[PET-OMAD, anharmonic (SCPH) (on a structure that the potential relaxed and DFT didn't)] Cs3Bi (space group #225), temperature: 300: lowest static frequency in the superlattice at 300 K by SCPH in a learned potential = -1 cm⁻¹, static frequency of the softest mode that doubles the cell at 300 K by SCPH in a learned potential = -1 cm⁻¹, static frequency of the lowest optical mode at Γ, if it's polar, at 300 K by SCPH in a learned potential = 37 cm⁻¹, anharmonicity σ at 300 K by SCPH in a learned potential = 0.53, vibrational free energy at 300 K by SCPH in a learned potential = -129.5 meV per atom
[PET-OMat, anharmonic (SCPH), on a structure that the potential relaxed and DFT didn't] BaZnAsH (space group #129), temperature: 300: lowest static frequency in the superlattice at 300 K by SCPH in a learned potential = 36 cm⁻¹, static frequency of the softest mode that doubles the cell at 300 K by SCPH in a learned potential = 36 cm⁻¹, static frequency of the lowest optical mode at Γ, if it's polar, at 300 K by SCPH in a learned potential = 66 cm⁻¹, anharmonicity σ at 300 K by SCPH in a learned potential = 0.32, vibrational free energy at 300 K by SCPH in a learned potential = -5.7 meV per atom, temperature from which it is stable by SCPH in a learned potential = 0.0 K
[PET-MAD, anharmonic (SCPH), on a structure that the potential relaxed and DFT didn't] Rb2NaYSb2 (space group #115), temperature: 300: lowest static frequency in the superlattice at 300 K by SCPH in a learned potential = 22 cm⁻¹, static frequency of the softest mode that doubles the cell at 300 K by SCPH in a learned potential = 22 cm⁻¹, static frequency of the lowest optical mode at Γ, if it's polar, at 300 K by SCPH in a learned potential = 54 cm⁻¹, anharmonicity σ at 300 K by SCPH in a learned potential = 0.22, vibrational free energy at 300 K by SCPH in a learned potential = -62.5 meV per atom, temperature from which it is stable by SCPH in a learned potential = 0.0 K
[PET-OMat, anharmonic (SCPH) (on a structure that the potential relaxed and DFT didn't)] KCdI3 (space group #63), temperature: 300: lowest static frequency in the superlattice at 300 K by SCPH in a learned potential = 14 cm⁻¹, static frequency of the softest mode that doubles the cell at 300 K by SCPH in a learned potential = 14 cm⁻¹, anharmonicity σ at 300 K by SCPH in a learned potential = 0.53, vibrational free energy at 300 K by SCPH in a learned potential = -95.5 meV per atom, temperature from which it is stable by SCPH in a learned potential = 0.0 K